Calculated properties

Crystal  Space group  Case  Theory  Remark  Result
gaseous FeH(CO)3⁺  -  triplet, cation of: tricarbonylhydridoiron  ωB97X-D3(BJ)  -  lowest spin population on any one carbonyl ligand from Hirshfeld analysis -0.04; maximum Hirshfeld spin population on a single CO ligand 0.01
boron monoarsenide  F-43m  (111) intrinsic stacking fault, ε$_∥$ = +2% (biaxial, in-plane, tension positive), repeat distance 47 Å  HSE06 on r2SCAN geometries  not checked against measurements; a shift away from the gap comes only from the repetition  computed band-gap shrinkage -0.027 eV; ΔE$_v$ relative to the perfect crystal -0.014 eV; CBM shift relative to the perfect crystal 0.012 eV
zinc-blende BP  F-43m  interstitial Si, charge +2, no free-carrier scattering, 1e20 defects/cm³, 300 K, relaxation-time approximation  HSE06 (partly with r2SCAN force constants) + T-matrix and Boltzmann transport  the same calculation in r2SCAN missed its lab check on dopants that give free carriers; from a small supercell, whose images affect the defect strongly; the force constants are rough  frequency at which the cumulative κ$_L$ reaches 50% of its total 3.2 THz; MFP below which phonons contribute 50% of the lattice thermal conductivity 1100 nm
Si(110):H with one H on every top-layer Si atom, after uptake of 1.6 HCl per nm²  -  1.25 nm² surface cell  r2SCAN+rVV10  a rebuilt layer, which a real surface needn't reach  ⟨q$_{Bader}$⟩, added Cl, CN_Si = 1 -0.78 e; mean Cl-Si bond distance for added Cl coordinated to 1 Si 2.058 angstrom
gaseous IrMeCl2  -  name: dichloro(methyl)iridium  B2GP-PLYP-D3(BJ)//ωB97X-D3(BJ)  the singlet is spin-contaminated, so the true gap is probably about twice this  E(singlet) − E(triplet) 0.32 eV
gas-phase dissociative ionization e⁻ + SiH2(NsBu2) → SiH(NsBu2) + H⁺ + 2 e⁻  -  -  ωB97M-V//ωB97X-D3(BJ)  not checked against measurements  thermochemical threshold E$_{th}$(0 K) 15.49 eV
amorphous phase of In-Ga-Zn-O with 1:3:2 cation stoichiometry  -  O atom (bonded to 1 Ga and 2 Zn; 2.93 Å from the defect) at an O vacancy (charge 0; the missing O was bonded to 2 Ga and 1 Zn; nearest metals Ga at 1.6 Å, Ga at 1.7 Å, Zn at 1.8 Å, Ga at 3.7 Å and Zn at 3.9 Å)  r²SCAN  such values missed their lab check; a learned potential made the glass; the sign means little, as η is near 1  ¹⁷O C_Q 4.12 MHz; electric field gradient asymmetry parameter 0.96
OAc⁻ + Mn(OAc) fragmentation channel of gas-phase Mn(OAc)$_2$⁻  -  -  ωB97M-V//ωB97X-D3(BJ)  not checked against measurements; a ground state's spin is unsure  ΔE of dissociation at 0 K 1.96 eV
substrate-free ZrO$_2$ film with a thickness of 6 cation layers, cut parallel to the (001) plane of the polar Pca21 crystal  -  spontaneous polarization along c, positive termination gains 1 F⁻ and negative termination has 1 O swapped for F, both per 27 Å²  r2SCAN+rVV10  not checked against measurements; the k-mesh can miss a band edge  ionization energy I at the face with positive polarization charge 6.23 eV; IE of the P⁻ face 7.30 eV; P+ surface electron affinity 2.70 eV; electron affinity of the negative polar surface 3.77 eV; computed bandgap (counting any surface states) 3.53 eV
dried a-SiO$_2$ slab with a free OH coverage of 1.4 nm⁻² and strained Si exposed at the surface  -  intact adsorbed XeF2, coverage 0.69 × 10¹⁴ cm⁻²  r2SCAN on r2SCAN+rVV10 geometries  one small patch, and a learned potential made the glass; the surface is metastable, as it has a lower form; at best metastable, as a reacted form is lower  ΔE$_{vac}$ relative to the adsorbate-free surface -0.69 eV
oxygen vacancy in amorphous In–Ga–O (In:Ga = 3:1)  -  mean of the samples  HSE06 (relaxed in HSE06)  a learned potential made the glass; not checked against measurements; the RPA puts such levels lower in energy; some of its traps are shallow in r2SCAN, and may ionise in a larger cell  depth of the thermodynamic transition level ε(+2/0) below the CBM, using the most stable site for each charge -0.47 eV
V_O + H near the interface of a-HfO$_2$ on a-InGaZn$_4$O$_7$  -  distance from interface 1 into the amorphous InGaZn$_4$O$_7$: 6.7 Å  HSE  one site in one model; the passivant doesn't stay bonded at the defect; its depth differs with its charge  total spin magnetization in charge state +3 0.00 Bohr magnetons; shortest bond length of the H atom, to O, charge state +3 0.972 angstrom; partial charge of the hydrogen atom from intrinsic atomic orbitals, charge state +3 0.38 e
interstitial H atom in the vicinity of the a-Hf$_{0.5}$Zr$_{0.5}$O$_2$/a-SiO$_2$ interface  -  host a-Hf$_{0.5}$Zr$_{0.5}$O$_2$, depth from interface 1: 4.5 Å, bonded neighbors: 1 O at q = +2, 1 Hf and 1 Zr at q = -2  TASK  one site in one model; a metastable level in HSE06; the H stays a proton, with its electrons on the stack's own atoms; its depth differs with its charge; the same calculation in HSE06 missed its lab check  defect level (0/-1) above E$_V$ of a-Hf$_{0.5}$Zr$_{0.5}$O$_2$ 1.97 eV
elemental ruthenium  P6$_3$/mmc  H adatom on the (0001) surface, H coordinated to 2 edge Ru at the A step (close-packed, square microfacet) of the unreconstructed stepped (01-19) surface, 10.5 Å mean terrace width, A/B steps alternating, 1 H every 8.1 Å along the step  GGA-PBEsol  converged only to about 0.04 eV  WF shift vs. the pristine surface 0.06 eV
hydroxylated wurtzite ZnO(0001) surface with a bridging OH density of 5.6 nm⁻²  -  reaction O-ZnEt* + O3 → O-Zn(OOOEt)* (oxidant's insertion; following O-H* + ZnEt2 → O-ZnEt* + C2H6; the grafted Zn is bonded to one O and one OH of the surface), 1.08 nm² surface cell  RPBE//r2SCAN+rVV10  not checked against measurements; the polar slab has an unscreened field  energy of the product relative to the separated reactants -2.25 eV
hafnium zirconate  Pc  Si$_{Hf}$-Vac$_{O}$, polar orthorhombic phase, Hf and Zr in alternate (001) planes, charge -2, on the O site with 2 Hf at 2.04 to 2.13 Å and 1 Zr at 2.17 Å, atom: Hf with 6 O at 2.05 to 2.42 Å and 1 Si at 2.89 Å, 2.1 Å from the defect  r2SCAN ΔSCF  such values missed their lab check, which had only other elements; the frozen core may make Hf's shifts 10 to 20% too large  Hf 4f XPS chemical shift relative to the defect-free host -0.96 eV; initial-state contribution to the Hf 4f core-level shift relative to the perfect crystal -0.33 eV; ΔE$_B$(Hf 4f) due to final-state effects (vs. the pristine host) -0.63 eV
adsorbate-free Ir(111)  -  surface Ir atom (bonded to 9 Ir, and to Cl and Si of the adsorbate; 0.1 Å above the adsorbate-free surface's top heavy atom) beside reacted SiHCl3 (split into Cl2Si (on Ir), H (on Ir) and Cl (on Ir)), coverage 0.98 × 10¹⁴ cm⁻²  RPBE ΔSCF on r2SCAN+rVV10 geometries  its lab check passed, but had no case like this; other products may be lower  Ir 4f7/2 XPS peak position on a Fermi-referenced binding-energy scale calibrated with one measured line 60.46 eV; Ir 4f7/2 core-level shift with respect to the substrate line -0.35 eV
a free-standing (0001) film of 4 cation layers cut from hexagonal (P-3m1) La2O3  -  indexed on a 3.9 × 3.9 × 6.1 Å cell, 2×2 cell, with 5 H2O taken up on each face per 53 Å² cell  LDA on r2SCAN+rVV10 geometries  not checked against measurements; the film left that phase as it relaxed, and what it became depends on the search; the phase may yet survive in DFT; sensitive to the arrangement of H  magnitude of the vacuum-level offset between the two faces 0.01 eV
transition state for gas-phase ligand exchange between Si(OCH$_3$)$_4$ and BH$_3$ to give SiH(OCH$_3$)$_3$ and BH$_2$OCH$_3$  -  S = 0 pathway  ωB97X-D3(BJ)  -  breaking Si–O bond length 2.29 angstrom; Mayer bond order for the Si-O bond being cleaved 0.26; breaking B–H bond length 1.44 angstrom; Mayer bond order for the B-H bond being cleaved 0.38; Si-H distance (forming bond) 1.56 angstrom; Mayer bond order between the bond-forming Si and H atoms 0.58
gaseous IrF3(NH2)⁻  -  triplet, anion of: amidotrifluoroiridium  PBE0-D3(BJ)//ωB97X-D3(BJ)  the singlet is spin-contaminated, so the true gap may differ much  E(singlet) − E(triplet) 0.25 eV
gaseous CoCl  -  name: cobalt monochloride  r2SCAN-D4//ωB97X-D3(BJ)  not checked against measurements  adiabatic ionization energy 8.70 eV; E(neutral) − E(anion) with both at the neutral equilibrium geometry 1.54 eV; adiabatic electron affinity (EA_a) 1.57 eV; anion vertical electron detachment energy (VEDE) 1.84 eV
copper  Fm-3m  substitutional S (Cu site) at the 1/2⟨110⟩ dislocation of 60° character, slip vector 1/2⟨110⟩ on (111), line sense along ⟨110⟩, one defect per 7.6 Å of dislocation length  r2SCAN on PBEsol geometries  this method missed its lab check  dislocation binding energy E$_b$ (E$_b$ > 0 means attraction) 0.25 eV
Si–O bond cleavage in Si(OH)$_2$F-OSi(OH)$_3$ (SiO$_2$ cluster model) by HO$_2$⁻ in aqueous solution with the anion's O–O bond left intact  -  plus 3 explicit H2O, etchant conc. 1 M, proceeding associatively  ωB97M-V/C-PCM//B3LYP-D4  this method missed its lab check  relative Gibbs energy of the pre-reactive complex (25 °C, separated reactants as zero) -39.8 kJ/mol; Gibbs free energy of the first transition state (Si-O bond formation) relative to the separated reactants at 25 °C -11.1 kJ/mol; Gibbs energy of the addition intermediate at 25 °C measured from the isolated reactants -36.5 kJ/mol; ΔG$_{TS2}$ relative to the free reactants (Si-O breaking, T = 25 °C) 13.3 kJ/mol; ΔG of the product complex vs. separated reactants (25 °C) -29.5 kJ/mol
amorphous phase of InGaZnO$_4$ (270 K/ps quench)  -  O atom (bonded to 1 In, 2 Ga and 1 Zn; 3.71 Å from the defect) at an O vacancy holding two H (charge 0; as two H on metals; the missing O was bonded to 3 Zn; nearest metals Zn at 1.6 Å, Zn at 2.1 Å, Zn at 2.3 Å, Zn at 3.1 Å and In at 3.7 Å)  r²SCAN  not checked against measurements; a learned potential made the glass; with the core hole its sign may differ  initial-state O 1s core-level binding energy shift relative to the O average in the defect-free film 0.17 eV; initial-state ΔBE(O 1s) vs. the same atom without the defect 0.04 eV
SiFCH$_3$ adspecies on the Si termination of TaSi$_2$(10-12)  -  -  rev-vdW-DF2  -  minimum Si(ads)-Si(surf) bond distance 2.40 angstrom; shortest Si–Ta bond length between adsorbate and surface 2.58 angstrom; C-H bond length of the adsorbed species 1.10 angstrom; C-Si bond length of the adsorbed species 1.87 angstrom; Si-F bond length of the adsorbed species 1.63 angstrom
the gas-phase dissociative electron attachment e⁻ + TaMe3 → TaMe2 + CH3⁻  -  -  PBE0-D3(BJ)//ωB97X-D3(BJ)  not checked against measurements; a ground state's spin is unsure  thermochemical threshold E$_{th}$(0 K) 3.18 eV
the gas-phase dissociative ionization e⁻ + Sn(O)Me2 → Sn(O)Me + CH3⁺ + 2 e⁻  -  -  ωB97M-V//ωB97X-D3(BJ)  not checked against measurements  thermochemical threshold E$_{th}$(0 K) 12.04 eV
InN  P63mc  slip by 1/3[-12-10] on (10-10), between atomic planes 2.05 Å apart, with 10×10²⁰ free holes per cm³  HSE06 on r2SCAN geometries  not checked against measurements; the cell has little or no gap  unstable stacking fault energy γ$_{usf}$ with relaxation only normal to the slip plane 1615 mJ/m²
I-elimination step cyclo[C(CH$_2$CH$_3$)(SiI$_3$)CHCHCHCH]* → cyclo[C(CH$_2$CH$_3$)(SiI$_2$)CHCHCHCH]* + I* on a NiSi(111) slab with Ni/Si termination  -  -  optB88-vdW//rev-vdW-DF2  not checked against measurements  surface reaction energy ΔE, each adsorbate in its own cell -1.79 eV
atomic fluorine adsorbed on TiN(100) exposing both N and Ti atoms  -  -  rev-vdW-DF2  -  ΔZPE of adsorption 0.05 eV; q$_{Bader}$(ads) -0.68 e; ΔWF on adsorption, 1.07 nm² per adsorbate 0.57 eV; highest harmonic vibrational frequency of the adsorbate 512 cm⁻¹
amorphous In-Zn oxide (In:Zn = 1:2)  -  O atom (bonded to 2 In and 1 Zn at 1.97 to 2.16 Å), defect-free, quenched sample 1  LAK on r2SCAN geometries  such values missed their lab check; a learned potential made the glass  ¹⁷O C_Q 2.33 MHz
amorphous Ta$_2$O$_5$ with 4.7 OH/nm²  -  reaction [C2H5O]* + Ru(EtCp)2 → EtCp* + [C2H5O]Ru(EtCp) (Ru(EtCp)2 = bis(ethylcyclopentadienyl)ruthenium) at a full inhibitor layer of ethanol (bound by EtOH + OH* → C2H5O* + H2O; 4.7 per nm²), less one molecule per cell,, 1.27 nm² supercell  r2SCAN+rVV10  not checked against measurements; one patch of a glass that a learned potential made; the slab has a lower form  reaction energy to the fully separated products, referenced to the separated reactants 2.55 eV